Computed values

a-SiO2 (4.1 OH/nm²), band of the antisymmetric C-H stretch of CH2 bonded to C and N (the higher in wavenumber of 2 such; one mode per cell) at the reacting site before the step O-H* + (O)2Hf(NEtMe)2* → (O)3Hf(NEtMe)* + HNEtMe (earlier: Hf(NEtMe)4 binds at O-H and loses NEtMe as HNEtMe, then the grafted group loses NEtMe as HNEtMe to another O-H), 1.5 nm² cell; PBEsol (remark: not checked against measurements; one small patch, and a learned potential made the glass; rough, from few k-points); infrared intensity per cell, sum of the two in-plane polarizations: 17 km/mol